First-principles data

| crystal | symmetry | experiment | theory | result |
|---|---|---|---|---|
| Sr5CaSe6 | C2/m | - | r2SCAN+rVV10 | elastic constant C11 87.6 GPa; elastic constant C12 23.7 GPa; elastic constant C13 31.9 GPa; elastic constant C22 87.5 GPa; elastic constant C23 31.9 GPa; elastic constant C33 79.3 GPa |
| Li3RbTe2 | C2/m | - | r2SCAN+rVV10 | nearest-neighbour bond length d(Li–Te) 2.61 Å; distance between nearest lithium atoms 2.67 Å; nearest-neighbour bond length d(Rb–Te) 3.75 Å |
| AlF5Ni | Immm | - | r2SCAN+U | maximum spin moment within an atomic sphere 1.75 μ_B |
| C5H8BrCuF2NO2 | P21/m | - | r2SCAN+rVV10 | average net Bader charge per F atom -0.76 e |
| BiLiRaSe3 | P2_1/m | - | r2SCAN+rVV10 | avg. Bader vol. (Li) 3.6 Å^3; avg. Bader vol. (Ra) 32.1 Å^3; avg. Bader vol. (Bi) 23.8 Å^3; avg. Bader vol. (Se) 38.2 Å^3 |
| C2FeO6 | P-3 | - | r2SCAN+U+rVV10 | g(E_F) 0.19 per eV per atom |
| Y3Pt4Si4 | Immm | - | r²SCAN | free-carrier plasma frequency 3.77 eV; RMS Fermi velocity 4.15 ×10⁵ m/s; bulk resistivity × electron mean free path 15.3 ×10⁻¹⁶ Ω m²; lowest plasma frequency ω_p 3.21 eV; largest principal plasma frequency 4.17 eV; ρλ along the most favorable axis 12.2 ×10⁻¹⁶ Ω m² |
| Cu2GeSe4Sr | Ama2 | density 5.279 g/cm³ (orthorhombic, single crystal, from X-ray cell) | r²SCAN | G 25.1 GPa; elastic modulus (E) 63.9 GPa; negative ratio of transverse to axial strain 0.27; volumetric mass density 5.24 g/cc; B 45.8 GPa; elastic anisotropy (universal index) 0.25 |
| Br4K2Pb | Cmmm | - | r2SCAN+rVV10 | average net Bader charge per K atom 0.84 e; average net Bader charge per Pb atom 1.18 e; average net Bader charge per Br atom -0.72 e |
| In5SnSr2 | I4mm | - | r²SCAN | N_4d(E_F) of Sr in states/(eV·Sr atom) 0.39; N_5s(E_F) of In in states/(eV·In atom) 0.046; N_5p(E_F) of In in states/(eV·In atom) 0.30; N_5s(E_F) of Sn in states/(eV·Sn atom) 0.020; N_5p(E_F) of Sn in states/(eV·Sn atom) 0.16 |
| Ce4PuO10 | I4/mmm | - | r²SCAN | ΔE_f -3.69 eV per atom |
| Pu2Br8F | C2/m | - | HSE06 | calculated band gap in one spin channel 4.03 eV |